* amorphous indium gallium zinc oxide with an atomic ratio of In:Ga:Zn = 4:1:1, O atom (bonded to 3 In and 1 Zn at 2.06 to 2.48 Å), sample 4, generated by quenching, no defect introduced: LAK on r2SCAN geometries (remark: such values missed their lab check; a learned potential made the glass) quadrupole coupling C_Q of ¹⁷O 3.86 MHz
* w-aluminum nitride, aluminum-site arsenic, defect charge of +2: r2SCAN on-site force constant of As (softest direction) 34.1 eV/Å², on-site force constant of As (intermediate direction) 36.3 eV/Å², on-site force constant of As (stiffest direction) 36.3 eV/Å²
* a-InGaZnO4 obtained at a quenching rate of 270 K ps⁻¹, O atom (neighbours Ga at 1.88 Å (which has 5 O), Ga at 1.92 Å (5 O), In at 2.29 Å (6 O); 2.6 Å from the defect) at interstitial H (charge -1; as H on metal; nearest metals Ga at 1.6 Å, Zn at 2.5 Å, Zn at 2.8 Å, Ga at 3.1 Å and Ga at 3.2 Å): LAK ΔSCF on r2SCAN geometries (remark: not checked against measurements; a learned potential made the glass; usually not the lowest form at this charge; without the cell's charged background, about 0.2 eV higher per unit of positive charge) core-level O 1s binding-energy shift (relative to its element's mean in the defect-free film) 0.03 eV
* Ia-3 phase of In2O3 in which antimony substitutes for 6.25% of the indium atoms (1.9×10²¹ dopants per cm³), neutral dopants periodically arranged on sites with 6-fold oxygen coordination, undoped lattice constants from r2SCAN, SOC omitted: HSE06 on r2SCAN geometries (remark: not checked against measurements) shift on doping of the lowest level into which the valence band edge splits -0.092 eV, spectral weight of the lowest level into which the valence band edge splits 40 %, shift on doping of the second-lowest level into which the valence band edge splits -0.048 eV, spectral weight of the second-lowest level into which the valence band edge splits 54 %
* Cl-passivated Si(001)-(2×1), reaction GeCl2(g) + Cl* → GeCl3* (insertion in a surface bond) at a surface Ge atom next to Ge, 2.36 nm² surface cell: HSE06-D3(BJ)//r2SCAN+rVV10 (remark: not checked against measurements) activation barrier (from the adsorbed state) 0.67 eV, transition-state energy (relative to the separated reactants) 0.19 eV, reverse barrier 1.01 eV, overall barrier (largest rise from any state to a later one) 0.67 eV
* 3C-SiC (F-43m), K on C's site: G0W0 from r2SCAN + r2SCAN relaxation energies (remark: an unsure finite-size correction; not converged with the cell's size; not checked against measurements) transition level above valence band (+4/+3) 0.47 eV, transition level above valence band (+3/+2) 1.31 eV
* amorphous indium gallium zinc oxide with an atomic ratio of In:Ga:Zn = 10:1:1, O atom (bonded to 4 In; 2.97 Å from the defect) at interstitial H (charge -1; as a hydroxyl; nearest metals Zn at 2.5 Å, In at 2.6 Å, In at 2.7 Å, In at 3.4 Å and In at 3.6 Å): LAK on r2SCAN geometries (remark: such values missed their lab check; a learned potential made the glass; it may ionize in a larger cell; metals trap two of the electrons, and in HSE06 such forms are almost never as stable as charge +1; includes a lasting rearrangement of the glass) quadrupole coupling C_Q of ¹⁷O -2.20 MHz
* the gas-phase dissociation ZnEt2(OH2)⁻ (in loosely held pieces) → ZnEt(OH2)⁻ (as loosely held pieces) + C2H5: ωB97M-V//ωB97X-D3(BJ) (remark: not checked against measurements; the ion is at best metastable; a dipole-bound anion wouldn't show in this basis) dissociation energy at 0 K 1.42 eV
* one Ru adatom on Si(110):H (one H on each surface Si), adsorbate–surface reactions permitted: rev-vdW-DF2 (remark: the same calculation in r2SCAN+rVV10 missed its lab check; it reacts with the surface, and a lower structure may well be missing) binding energy against the free atom (positive if bound) 4.92 eV
* amorphous Al2O3 with 7.2 OH per nm², reaction O-H* + MoOCl4 → O-MoOCl3* + HCl at a full inhibitor layer of butylphosphonic acid (bound by BuPO3H2 + OH* → PC4H10O3* + H2O; 5.4 per nm²), 1.11 nm² cell: rev-vdW-DF2//r2SCAN+rVV10 (remark: not checked against measurements; from a constrained structure, not a true saddle; one patch of a glass that a learned potential made; the reference layer relaxed to a lower form; the slab has a lower form) transition-state energy (relative to the separated reactants) 8.61 eV, activation barrier (from the adsorbed state) 9.04 eV, shift of the transition-state energy by the inhibitor (inhibited less uninhibited surface, each at its best site) 9.60 eV
* amorphous indium gallium zinc oxide with an atomic ratio of In:Ga:Zn = 1:3:6, O atom (neighbours Ga at 1.79 Å (which has 4 O), Ga at 1.79 Å (4 O), Zn at 2.39 Å (5 O); 2.58 Å from the defect) at an O vacancy holding one H (charge +1; as H on metal; the missing O was bonded to 1 Ga and 3 Zn; nearest metals Zn at 1.8 Å, Zn at 1.9 Å, Zn at 2.3 Å, Ga at 2.8 Å and Zn at 3.3 Å): LAK on r2SCAN geometries (remark: such values missed their lab check; a learned potential made the glass) quadrupole coupling C_Q of ¹⁷O -3.76 MHz, field-gradient asymmetry η 0.84
* gaseous Ni(dmamp), name: (1-dimethylamino-2-methyl-2-propoxo)nickel: ωB97M-V//ωB97X-D3(BJ) Ni 3d share of the orbital emptied by vertical ionization 75 %, O 2p share of the orbital emptied by vertical ionization 19 %, root-mean-square radius of the orbital emptied by vertical ionization 1.2 Å
* tungsten disilicide (WSi2) (I4/mmm), copper diffusing by the vacancy mechanism, at a Si lattice site with a paired Si vacancy, rich limits bounded by the pure elements or by spontaneously forming vacancies, no competing compounds included: PBEsol on r2SCAN geometries (remark: the same calculation in r2SCAN missed its lab check; may not be converged with the cell's size; diffusion in real samples may be far faster) activation energy of diffusion with equilibrium vacancies (W-rich) 2.72 eV, activation energy of diffusion with equilibrium vacancies (Si-rich) 3.39 eV
* gaseous InH2(hmds), name: (bis(trimethylsilyl)amido)dihydridoindium: binary-encounter-Bethe (BEB) theory on Hartree-Fock orbitals with an ωB97M-V threshold (remark: not checked against measurements) total electron-impact ionization cross section at 10 eV 0.316 Å², total electron-impact ionization cross section at 12 eV 0.986 Å², total electron-impact ionization cross section at 15 eV 3.49 Å², total electron-impact ionization cross section at 20 eV 10.5 Å², total electron-impact ionization cross section at 30 eV 20.2 Å², total electron-impact ionization cross section at 50 eV 28.2 Å²
* gas-phase reaction Ru(iPr-amd)3 + H2O → Ru(OH)(iPr-amd)2 + HiPr-amd, iPr-amd: N,N'-diisopropylacetamidinato: PBE0-D3(BJ) (remark: not checked against measurements; the saddle lies below the separated products; the barrier from the reactants' complex may be much higher) activation enthalpy at 298 K (one step, from separated reactants) 59.9 kJ/mol, activation entropy at 298 K and 1 bar (one step, from separated reactants) -174 J/(mol K)
* a-InZnO (In:Zn = 1:3), Zn atom (neighbours O at 1.89, 1.98, 2.03 and 2.06 Å; H at 1.98 Å; nearest metal Zn at 2.95 Å; 1.98 Å from the defect) at interstitial H (charge 0; as H on metal; nearest metals Zn at 1.8 Å, Zn at 2.0 Å, In at 2.3 Å, In at 3.0 Å and Zn at 3.1 Å): HSE06 on r2SCAN geometries (remark: a learned potential made the glass; the structure isn't a minimum in HSE06; this form is never the stable one in HSE06) net s spin on the atom (in its PAW sphere) -0.008 electrons, net p spin on the atom (in its PAW sphere) 0.000 electrons, net d spin on the atom (in its PAW sphere) 0.025 electrons
* atomic N/Ru(0001), clean surface, θ = 0.99 nm⁻²: vdW-DF2 (remark: the same calculation in r2SCAN+rVV10 missed its lab check) adsorption energy (negative if bound) -5.89 eV, adsorption energy (against half a free N2 molecule) -0.77 eV
* [Cu(C2H2N3)(H2O)4]+ in aqueous media, square pyramidal, doublet, ligand bound by 1 ring N; ligand, in any protonation state: 1,2,3-triazole: B3LYP-D4/C-PCM with no outer waters bond length from Cu to the ligand's ring N 1.937 Å, shortest bond length from Cu to water 2.004 Å, longest bond length from Cu to water 2.261 Å
* rhodium silicide (RhSi) (Pnma), silicon antisite on the rhodium site: PBEsol + dilute-defect thermodynamics with r2SCAN vibrations (remark: not checked against measurements) log10 of the equilibrium concentration per lattice site at 400 °C (stoichiometric crystal) -20.6, log10 of the equilibrium concentration per lattice site at 400 °C (0.2 at.% excess Rh) -38.7, log10 of the equilibrium concentration per lattice site at 400 °C (0.2 at.% excess Si) -2.7
* the gas-phase dissociation AlH2Me⁻ → AlHMe⁻ + H: ωB97M-V//ωB97X-D3(BJ) (remark: not checked against measurements) dissociation energy at 0 K 2.75 eV
* the aqueous cleavage of the Si-O bond of SiF3-OAs(OH)2 (a cluster model of arsenic-doped oxide) by water, 3 further explicit waters, in pure water, associative path: r2SCAN-D4/SMD//B3LYP-D4 (remark: this method missed its lab check) Gibbs energy of the reactant complex relative to the separated reactants (25 °C) 12.2 kJ/mol, Gibbs energy of the first transition state relative to the separated reactants (Si-O forms, 25 °C) 21.4 kJ/mol, Gibbs energy of the first intermediate relative to the separated reactants (adduct, 25 °C) 7.6 kJ/mol, Gibbs energy of the second intermediate relative to the separated reactants (adduct, 25 °C) -4.4 kJ/mol, Gibbs energy of the third intermediate relative to the separated reactants (adduct, 25 °C) 14.6 kJ/mol, Gibbs energy of the fourth transition state relative to the separated reactants (Si-O breaks, 25 °C) 17.7 kJ/mol
* orthorhombic Pca2_1 HfO2 with Y and Sc on 6.25% and 6.25% of the cation sites and compensating V_O on 3.12% of the O sites, fully relaxed (zero stress), one Hf28Y2Sc2O62 SQS realization, single ferroelectric domain, Voigt axes 1 ∥ long lattice vector and 3 ∥ P counted from fluorite: PBEsol (remark: not checked against measurements) piezoelectric constant d33 -1.6 pm/V, piezoelectric constant d31 -1.0 pm/V, piezoelectric constant d32 -2.2 pm/V, piezoelectric constant d15 -0.6 pm/V, piezoelectric constant d24 8.1 pm/V, piezoelectric constant d33,f of a clamped film (along c) -2.66 pm/V
* rhombohedral germanium telluride, germanium-site gold: HSE06 + a hydrogenic model with r2SCAN's band mass (remark: spin-orbit coupling matters here, and is left out; less sure for a partly filled d or f shell; this method missed its lab check) transition level above valence band (0/-1) 0.00 eV, transition level below conduction band (0/-1) 0.73 eV
* rutile-phase TiO2 containing 2 Al in place of Ti and 1 vacant O site per 8 formula units, most stable configuration found, (110)-oriented film, +2% in-plane biaxial strain, Cm symmetry, axes of the ideal rutile cell, a ≤ b: r2SCAN+rVV10 (remark: not checked against measurements; from finite fields, so perhaps 2-3% low) optical permittivity along a 5.05, optical permittivity along b 5.05, optical permittivity along c 5.75